First-principles data

Q: What does r2SCAN meta-GGA give for hexagonal Ti3Ir3Ge2Si [P-62m, no. 189]?
A: The mean interband ε2 from 800 to 2500 nm is 30.

Q: What does r2SCAN+rVV10 give for triclinic C28H12F4I2N2 [P-1, no. 2]?
A: The quadrupole coupling size (I) is 2195 MHz and the highest NQR line (I) is 658 MHz.

Task: estimate the HSE06 hybrid DFT result for triclinic C8H8Ag2N6O11Zn [P-1, no. 2].
Answer: calculated least direct gap 3.85 eV and calculated band gap with spin-orbit coupling 3.78 eV

Q: What does r2SCAN+U give for triclinic Na2ZnU2(C2O4)6·4H2O [P-1, no. 2]?
A: The electron density of states mass is 21 m_e, the effective density of conduction states at 300 K is 2.4e+21 per cm³, the distance to the next conduction band of its spin is 0.10 eV, the hole mass is 18 m_e, the hole density of states mass is 12 m_e and the effective density of valence states at 300 K is 1e+21 per cm³.

Q: What does r2SCAN shifted to the HSE06 gap give for trigonal lithium ytterbium aluminum fluoride LiYbAlF6 [P-31c, no. 163]?
A: The refractive index at long wavelengths is 1.44, the electronic permittivity is 2.08, the refractive index at 589 nm is 1.45, the birefringence at long wavelengths is 0.002, the birefringence at 589 nm is 0.002 and the Abbe number is 54.

Q: What does HSE06 hybrid DFT give for orthorhombic yttrium fluoride YF3 [Cmcm, no. 63]?
A: The calculated band gap is 9.86 eV.

Task: estimate the r2SCAN meta-GGA result for monoclinic Sc8PtCu2 intermetallic [C2/m, no. 12].
Answer: elastic constant (C46) -2.0 GPa

Q: What does r2SCAN meta-GGA give for CaLaNi [Cmcm]?
A: The plasma frequency is 3.34 eV, the rms Fermi velocity is 3.80 ×10⁵ m/s, the resistivity times mean free path is 17.8 ×10⁻¹⁶ Ω m², the lowest plasma frequency is 2.67 eV, the highest plasma frequency is 4.06 eV and the resistivity times mean free path along best axis is 12.7 ×10⁻¹⁶ Ω m².

Task: estimate the r2SCAN+rVV10 result for orthorhombic PuOCl2 [Immm, no. 71].
Answer: mean Bader charge (Pu) 2.37 e, mean Bader charge (O) -1.07 e and mean Bader charge (Cl) -0.65 e

Q: What does r2SCAN meta-GGA give for tetragonal Pd2AgZn9 intermetallic [P4/mmm, no. 123]?
A: The volume is 14.2 Å³/atom.

Q: What does r2SCAN meta-GGA give for LaSc2Ag2 [P4/mbm]?
A: The states at the Fermi level per eV per atom of its element (La 5d) is 1.17, the states at the Fermi level per eV per atom of its element (La 4f) is 0.11, the states at the Fermi level per eV per atom of its element (Sc 3d) is 1.14 and the states at the Fermi level per eV per atom of its element (Ag 4d) is 0.055.

Task: estimate the HSE06 hybrid DFT result for monoclinic NaAmBO3 [C2/m, no. 12].
Answer: calculated least direct gap 0.90 eV

Task: estimate the r2SCAN meta-GGA result for the 119Sn Mössbauer resonance in monoclinic Ba2AlSn3 intermetallic [Cm, no. 8].
Answer: mean isomer shift against CaSnO3 or SnO2 2.05 mm/s

Task: estimate the r2SCAN meta-GGA result for Ca2SnGeN4 [Pmn21].
Answer: formation energy -0.61 eV/atom

Q: What does r2SCAN meta-GGA give for monoclinic barium yttrium fluoride BaY2F8 [C2/m, no. 12]?
A: The electron density of states mass is 1.3 m_e, the effective density of conduction states at 300 K is 3.5e+19 per cm³, the distance to the next conduction band is 0.38 eV, the hole mass is 14 m_e, the hole density of states mass is 9.4 m_e and the effective density of valence states at 300 K is 7.3e+20 per cm³.

Q: What does r2SCAN meta-GGA give for tetragonal FeIrAl2 intermetallic [P4/mmm, no. 123]?
A: The interband ε2 (0.5 eV) is 15, the interband ε2 (0.75 eV) is 22, the interband ε2 (1 eV) is 25, the interband ε2 (1.25 eV) is 34, the interband ε2 (1.5 eV) is 31 and the interband ε2 (2 eV) is 18.